Calculated properties

Crystal	Space group	Case	Method	Remark	Work function [eV]
BaCrS2	P4/nmm	(001) surface, 9.0 Å film	TASK	-	3.0
Ca2Pt2In	C2/c	(100) surface, 9.7 Å film	BEEF-vdW	-	3.4
(11-20) HfNbCN surface	P3m1	4.7 Å film	r2SCAN	-	3.9
CaZnSn	P63mc	(10-10) surface, 16.0 Å film	HSE06	-	4.2
MgHf4In5	P4/mmm	(101) surface, 6.1 Å film	r2SCAN	-	3.7
(100) Au₄CuGa surface	Cmmm	8.3 Å film	r2SCAN	doubtful	4.8
HfZrMo	-	thin (100)-oriented layer, about 8 Å thick, with Ti for the outermost Zr	vdW-DF3-opt2	-	3.7
(100) BaInAs surface	Pnma	7.8 Å film	HSE06	-	3.3